First-principles data

We ran GGA-PBEsol on a neutral I vacancy defect (Vac_I) in Eu2PI (R-3m, no. 166) (pure-element reservoirs, 28-atom supercell) and found that its formation energy is 3.67 eV.

When a neutral Nb-on-Pd antisite (Nb_Pd) (site 4 of 4) in Nb2MnPd9 (P4/mmm, no. 123) (pure-element reservoirs, 24-atom supercell) is calculated with GGA-PBEsol, the formation energy is 1.02 eV.

We ran HSE on a neutral Zn vacancy defect (Vac_Zn) in Sr2ZnGa2 (C2/m, no. 12) (pure-element reservoirs, 30-atom supercell) (remark: doubtful: it includes the strain energy of another functional's geometry) and found that its formation energy is 1.04 eV.

When a neutral Sn-on-Pd antisite (Sn_Pd) (site 5 of 5) in TiPd12Sn3 (P4/mmm, no. 123) (pure-element reservoirs, 32-atom supercell) is calculated with r2SCAN+D3(BJ)-ATM (remark: doubtful: it includes the strain energy of another functional's geometry), the formation energy is 0.98 eV.